When Pb$_{2}$Cd$_{2}$SSe$_{3}$ (space group Pm) is calculated with DFT-HSE06, the shortest Se nearest-neighbour distance is 2.823 Å and the longest Se–X distance (X = first-shell neighbor) is 3.067 Å. When TeSe$_{2}$ (space group C2) is calculated with HSE06+D3, the shortest Se nearest-neighbour distance is 2.380 Å and the longest Se–X distance (X = first-shell neighbor) is 2.562 Å. We ran DFT-HSE06 on Zn4SeS2Te (space group Cm) and found that its shortest Se nearest-neighbour distance is 2.442 Å and its longest Se–X distance (X = first-shell neighbor) is 2.519 Å. We ran DFT-HSE06 on Cd3ZnSe3Te (space group Cm) and found that its shortest Se nearest-neighbour distance is 2.493 Å and its longest Se–X distance (X = first-shell neighbor) is 2.702 Å. We ran r²SCAN+D3(BJ) on In$_{3}$GaSe$_{2}$S$_{2}$ (space group Cm) and found that its shortest Se nearest-neighbour distance is 2.471 Å and its longest Se–X distance (X = first-shell neighbor) is 2.676 Å. When Na$_{2}$Ga$_{2}$OSe$_{3}$ (space group C2) is calculated with DFT-r2SCAN, the shortest Se nearest-neighbour distance is 2.394 Å and the longest Se–X distance (X = first-shell neighbor) is 2.427 Å. When Ge$_{2}$BiSbSe$_{5}$ (space group Cm) is calculated with DFT-r2SCAN, the shortest Se nearest-neighbour distance is 2.494 Å and the longest Se–X distance (X = first-shell neighbor) is 3.465 Å. When Sn$_{7}$Se$_{2}$Te$_{5}$ (space group C2/m) is calculated with DFT-r2SCAN, the shortest Se nearest-neighbour distance is 3.021 Å and the longest Se–X distance (X = first-shell neighbor) is 3.213 Å.